## Pb2AcNaS4 [Cccm]
PBEsol results
heat of formation: -1.18 eV atom⁻¹

## ordered Hg0.6Zn0.4S [I-4m2], +0.5% uniaxial deformation along [001]
HSE06 results
calculated min. direct gap: 1.265 eV
strain energy per atom: 0.073 meV per atom
axial stress under uniaxial loading (tensile positive): 0.197 GPa

## Y2CuAgSe4 [Pm]
r2SCAN results
volume per atom: 24.7 Å³ per atom

## GaBi3S3Te3 [Pm]
rev-vdW-DF2 results
electron effective mass: 0.24 m₀

## Zr4N3 [Cmmm]
r2SCAN-L results
electronic DOS in a window of about ±0.2 eV centered on the Fermi energy: 0.414 states/eV per atom

## MnKCl3 [Pm-3m], (111) plane strained biaxially by -1%
HSE06 results
volume per atom: 25.3 Å³ per atom

## thiogallate-type Al2CdSe4, (001) plane strained biaxially by +0.8%
r2SCAN results
remark: doubtful
hole effective mass (harmonic mean over directions): 1.191 m₀

## Lu2CaO4 [Fd-3m]
MN15 results
calculated min. direct gap: 6.423 eV

## AlIn5P4As2 [P3m1]
r2SCAN results
heat of formation: -0.41 eV atom⁻¹

## Ni12Fe3Mn [P4/mmm]
MEAM (force field) results
C44: 105.0 GPa
Poisson's ratio (Hill): 0.292
longitudinal acoustic velocity (polycrystalline average): 5.925 km s⁻¹
isotropic aggregate VS: 3.209 km s⁻¹
Debye characteristic temperature from elastic data: 475.9 K

## GeCl4 [C2/c]
r2SCAN+D3(BJ) results
remark: doubtful
hole effective mass (harmonic mean over directions): 3.813 m₀

## Mn2BaAs2O [P4/mmm], parallel spin configuration
r2SCAN results
electronic DOS in a window of about ±0.4 eV centered on the Fermi energy: 0.401 states/eV per atom
spin polarization around the Fermi energy: 11.35 %
max. atomic spin moment ms: 3.631 μ_B

## ordered Hg0.25Zn0.75Se [P-4m2]
HSEsol results
calculated min. direct gap: 1.451 eV
hole effective mass (harmonic mean over directions): 0.244 m₀

## Ag5Y [C2/m]
r2SCAN+SOC results
electronic DOS in a window of about ±0.2 eV centered on the Fermi energy: 0.430 states/eV per atom

## Mg2TaN3 [C2/c], +0.75% uniaxial strain along [010]
r2SCAN results
calculated VBM–CBM gap: 1.96 eV

## C16H10ZnN4O2 [P-1]
rVV10 results
lowest ω_opt(Γ) (< 0 if imaginary): -101.1 1/cm